{"compound": "β-Ga2O3", "space_group": "C2/m", "system": "substitutional Zn impurity at the Ga site paired with a substitutional Zn impurity at the Ga site, charge -1, spin 1/2, on the Ga site with 4 O at a mean 1.84 Å and the Ga site with 4 O at a mean 1.84 Å, about Cs symmetry", "method": "DD-PBE0 on HSE06 geometries", "total spin population on the Ga atoms [electrons]": -0.01, "total spin population on the O atoms [electrons]": 1.00, "total spin population on the Zn atoms [electrons]": 0.01}
{"compound": "(111)-oriented germanium in which every top surface atom carries one H atom", "system": "etch step (*Ge)SiH2(OH) → *GeH + SiH(OH)(g) (SiH(OH) leaving), 1.25 nm² cell", "method": "r²SCAN+rVV10", "remark": "the saddle covers only part of the step", "ZPVE correction to the barrier height [eV]": -0.09}